compound & symmetry & functional & width of hyperbolic range [eV] & mean interband ε2 from 800 to 2500 nm \\
\hline
NbNi9Al2 & P4/mmm & r2SCAN & 0.00 & 53 \\
CuHoSi & P6$_3$/mmc, no. 194 & r2SCAN & 0.18 & 31 \\
N$_3$Sc$_4$Si & P6$_3$/mmc, no. 194 & r2SCAN & 0.00 & 24 \\
Ta5Nb4Pd2 & C2/m & r2SCAN & 0.00 & 68 \\
Ca$_3$Rh & Pnma, no. 62 & r2SCAN & 0.00 & 32 \\
Al$_2$Au$_4$SrZn & R$\bar{3}$m, no. 166 & r2SCAN & 0.00 & 43 \\
CaMg$_5$Ni$_2$ & Immm, no. 71 & r2SCAN & 0.00 & 35 \\
PtAgZn4 & C2/m & r2SCAN & 0.00 & 38 \\